monoclinic PdSe2 / DFT-r2SCAN / net magnetic moment 0.0 μB per atom
Pt5CdP (space group P4/mmm) / DFT-r2SCAN / net magnetic moment 0.0 μB per atom
BaInSn (space group P63/mmc) / DFT-r2SCAN / net magnetic moment 0.0 μB per atom
Pd8In2Sb (space group P4/mmm) / DFT-r2SCAN / net magnetic moment 0.0 μB per atom
Li2Pd (space group P6/mmm) / r2SCAN+rVV10 / net magnetic moment 0.0 μB per atom
BaAu4Cd4 (space group P42/nmc) / r2SCAN+rVV10 / net magnetic moment 0.0 μB per atom
Sc2Nb3Ge3 (space group Amm2) / DFT-r2SCAN / net magnetic moment 0.0 μB per atom
Ca3Al2Sn2SiO12 (space group I41/acd) / DFT-HSE06 / net magnetic moment 0.0 μB per atom
NaRhTe2 (space group P-3m1) / r2SCAN+rVV10 / net magnetic moment 0.0 μB per atom
calcite-type GaBO3 / DFT-HSE06 / net magnetic moment 0.0 μB per atom
La4Mg3Rh2 (space group P2/m) / DFT-r2SCAN / net magnetic moment 0.0 μB per atom
La2IrO6 (space group P42/mnm) / DFT-r2SCAN / net magnetic moment 0.0 μB per atom
Hf2TaMn3 (space group P-3m1) / DFT-PBEsol / net magnetic moment 0.0 μB per atom
ScMg8 (space group Cmcm) / DFT-r2SCAN / net magnetic moment 0.0 μB per atom
MgCd2O3 (space group P-3m1) / HSEsol / net magnetic moment 0.0 μB per atom
Zn4TeSe3 (space group R3m) / r2SCAN+rVV10 / net magnetic moment 0.0 μB per atom
Sr3P14 (space group P21/c) / DFT-r2SCAN / net magnetic moment 0.0 μB per atom
Ti3Mn (space group Immm) / DFT-r2SCAN / net magnetic moment 0.0 μB per atom
Mg2Ni4C (space group I41/amd) / DFT-r2SCAN / net magnetic moment 0.0 μB per atom
Ti6In2O (space group C2/m) / DFT-PBEsol / net magnetic moment 0.0 μB per atom
SrCu3O4 (space group Cmmm) / r2SCAN+U / net magnetic moment 0.0 μB per atom
Y3GaO6 (space group Cmc21) / DFT-r2SCAN / net magnetic moment 0.0 μB per atom
berlinite AlPO4 / DFT-HSE06 / net magnetic moment 0.0 μB per atom
CrCo3 (space group P-6m2) / OFR2 / net magnetic moment 0.7 μB per atom